crystal & symmetry & case & method & calculated band-gap energy [eV] \\
\hline
L12 TiPt3 & Pm-3m & (111) surface, 9.0 Å film & DFT-LDA & 0.00 \\